Computed values

theta-tantalum nitride(112̄0) in #187, 10.2 Å film
functional: LDA
remark: doubtful: it includes the strain energy of another functional's geometry
surface energy: 3.64 J/m2

orthorhombic NbSi₆Ta₂(001) in #21, 13.2 Å film
functional: PBEsol
remark: doubtful: it includes the strain energy of another functional's geometry
surface energy: 2.66 J/m2

orthorhombic AgAu(010) in #59, 12.1 Å film
functional: PBE
remark: doubtful: it includes the strain energy of another functional's geometry
surface energy: 0.82 J/m2

HfNi3 in R-3m, (0001) surface, 6.3 Å film
functional: SevenNet-0 (machine-learned potential)
surface energy: 1.88 J/m2

monoclinic lutetium tantalate(010) in #7, 15.3 Å film
functional: PBE
surface energy: 0.97 J/m2

B20 manganese monosilicide(001), 4.5 Å film
functional: MACE-MPA-0 (machine-learned potential)
surface energy: 1.83 J/m2

orthorhombic NbSi₄Ti(110) in #22, 6.2 Å film
functional: PBE
remark: doubtful: it includes the strain energy of another functional's geometry
surface energy: 2.40 J/m2

orthorhombic Ag₃Sn(100), 11.9 Å film
functional: r2SCAN
remark: doubtful: it includes the strain energy of another functional's geometry
surface energy: 0.64 J/m2